First-principles data

SiO2(101) (α-cristobalite, 4.9 single silanols/nm²), reaction O-AlCl2* + OH → O-AlCl(OH)* + Cl (ligand's substitution by a radical; following O-H* + AlCl3 → O-AlCl2* + HCl; the grafted Al is bonded to one O and one OH of the surface), 1.63 nm² supercell
functional: r2SCAN+rVV10
remark: not checked against measurements; an electron probably moves on adsorption; the surface has already gained unpaired spins
adsorption energy E_ads of the reactant (negative = exothermic): -1.11 eV

bare Cu(111), MoCl5 adsorbed on a full inhibitor layer of acetylacetone (enol) (bound by Hacac → C5H7O2* + ½ H2; 2.7 per nm²), 1.48 nm² cell
functional: r2SCAN+rVV10
remark: not checked against measurements; the inhibitors move aside, over an unknown barrier
energy of molecular adsorption, with negative values meaning bound: -4.28 eV